At the HSE06 level, AgCa5(110) surface (P4/mmm) (film 8.0 angstroms in thickness) shows a density of states within about 0.2 eV of the Fermi level of 0.856 states/eV per atom.
At the PBEsol+SOC level, CoIrLa (Imma) shows a density of states within about 0.4 eV of the Fermi level of 1.253 states/eV per atom.
At the vdW-DF3-opt2 level, C3Hf2Zr(110) surface (I4/mmm) (film 9.3 angstroms in thickness) shows a density of states within about 0.2 eV of the Fermi level of 0.168 states/eV per atom.
According to HSE06, Ru2SiW(110) surface (P4/mmm) (film 8.1 angstroms in thickness) has a density of states within about 0.2 eV of the Fermi level of 0.416 states/eV per atom.
At the SevenNet-0 (machine-learned potential) level, Ga5PAs4 (Imm2) shows a shear modulus (Hill average) of 28.10 GPa, a Young's modulus (Hill average) of 73.31 GPa, a Poisson's ratio (Hill average) of 0.304, a Vickers hardness (empirical estimate) of 4.244 GPa, a longitudinal speed of sound in a polycrystal of 4.524 km/s and a transverse speed of sound in a polycrystal of 2.400 km/s.
According to HSE06, the (110) surface of ScZrN2 (P4/mmm) (11.3 Å film) (remark: doubtful) has a work function of 1.86 eV.
At the EAM (force field) level, Fe2Ni2PdPt(101) surface (P4/mmm) (film 5.1 angstroms in thickness) shows a surface energy of 2.04 J/m².
According to HSE06, the (100) surface of BaAl2S4 (P4/nbm) (7.7 Å film) has a surface energy of 0.22 J/m².
At the SevenNet-l3i5 (machine-learned potential) level, Br2Cs2I4Ta(110) surface (C2/m) (film 12.9 angstroms in thickness) shows a surface energy of 0.01 J/m².
According to r2SCAN, Ga_Si (next to 4 Hf and 4 Si) in HfSi2 (C2/c) (1 in every 20 substituted) has a lattice constant a of 3.665 Å, a lattice constant b of 14.62 Å, a lattice constant c of 3.640 Å, a mean distance from the doped site to its 8 nearest neighbours of 2.713 Å and a change in volume per atom of 0.360 %.
According to vdW-DF3-opt2, FeTe4Y5 (I4/m) has a density of states within about 0.4 eV of the Fermi level of 0.659 states/eV per atom.
According to BEEF-vdW, Sr_La in InLaNi2 (P63/mmc) (1 in every 8 substituted) has a density of states within about 0.4 eV of the Fermi level of 0.733 states/eV per atom.
According to HSE06, Mo3NbV(001) surface (Cmcm) (film 8.8 angstroms in thickness) has a work function of 4.51 eV.
At the HSE06+D3(BJ) level, Te_S (site 4 of 4) in Pt3S4Se4Ta (P3m1) (1 in every 12 substituted) shows a density of states within about 0.4 eV of the Fermi level of 0.159 states/eV per atom.
At the BEEF-vdW level, Fe_Mo (next to 8 Mo) in Mo5W3 (Im-3m) (1 in every 20 substituted) shows a density of states within about 0.4 eV of the Fermi level of 0.609 states/eV per atom, a spin polarisation near the Fermi level of 3.38 % and a largest spin moment on one atom of 2.580 μB.
At the SevenNet-0 (machine-learned potential) level, C2InSc4Sn(11-20) surface (P-6m2) (film 8.3 angstroms in thickness) shows a surface energy of 1.17 J/m².
At the PET-OMat-S (machine-learned potential) level, Au2Mg4Ni (R-3m) shows an energy of formation of -0.43 eV per atom.
At the HSE06 level, Cd3I3P (Pm) shows a theoretical widest gap near the Fermi level of 2.197 eV and a theoretical gap between filled and empty levels of 2.197 eV.
According to HSE06, PRbZn(11-20) surface (P63/mmc) (film 10.1 angstroms in thickness) has an ionization potential of 3.93 eV.
At the SCAN+rVV10 level, the (010) surface of CdHgZnSe3 (Cm) (8.4 Å film) (remark: doubtful: it includes the strain energy of another functional's geometry) shows a surface energy of 0.37 J/m².
According to WC, BaO6PbSnTi (Pmmm) (remark: doubtful: it includes the strain energy of another functional's geometry) has an energy of mixing from Ba2TiSnO6 and Pb2TiSnO6 in the P4/mmm structure of 0.428 meV/atom.
At the r2SCAN level, Fe_Cd in alpha-CdP2 (25% Fe-doped) shows a net spin moment of the cell of 4 μB and a largest spin moment on one atom of 3.257 μB.
At the r2SCAN+rVV10 level, Ge_Ni^{0} in GeIn2NiO6 (R3) (40 atoms/cell) shows a theoretical widest gap near the Fermi level of 1.003 eV and a theoretical gap between filled and empty levels of 1.003 eV.
At the BEEF-vdW level, the (111) surface of K2IrBr6 (Fm-3m) (5.9 Å film) shows a work function of 6.16 eV.
At the HSE12+SOC level, Pb3SSe3Sn(010) surface (Cm) (film 6.4 angstroms in thickness) shows an electron affinity of 3.81 eV.
According to SOGGA11, CdHg8MgSe8Te2 (C2) has a mean electron mass of 0.05 electron masses.
At the r2SCAN level, Ir5Ru7 (P3m1) shows a density of states within about 0.4 eV of the Fermi level of 0.838 states/eV per atom.
At the HISS level, Ti_Ta (6-fold site) in AlC3Ta4 MAX phase (12.5% Ti-doped) shows a density of states within about 0.4 eV of the Fermi level of 0.203 states/eV per atom.
At the PBEsol level, a neutral As interstitial in Al4PAs3 (Pm) (32-atom cell) (remark: doubtful) shows a net spin moment of the cell of 0.397 μB and a largest spin moment on one atom of 0.049 μB.
According to OFR2, CaSc4Se5 (C2/m) has a density of states within about 0.4 eV of the Fermi level of 0.485 states/eV per atom.
According to PBEsol, S_O (next to 1 Ge and 2 Zr) in GeO8TiZr2 (Cmmm) (1 in every 32 substituted) has a substitution energy of 4.40 eV.
According to HSE06, Hg substituting for Cd in K2BaCd2Te4 (P-1) (1 in 6) (remark: doubtful: it includes the strain energy of another functional's geometry) has a substitution energy of 0.63 eV.